First-principles data

According to r2SCAN+rVV10, a surface Ge atom (bonded to 2 O and 3 Ge; 1.6 Å below the adsorbate-free surface's top heavy atom) beside reacted InMe3 (split into C2H6In (on O) and CH3 (on Ge)) on dimerized Ge(100) (2×1) fully covered by OH/H pairs, one per dimer, with the OH groups in line along one side of the row (θ = 0.78 nm⁻²) (remark: other products may be lower) has a minimum bond distance r_min(Ge–O) of 1.89 Å, a largest bond length d(Ge–O) of 2.12 Å, a lower end of the Ge–Ge bond-length range of 2.44 Å and a max. Ge-Ge bond distance of 2.66 Å.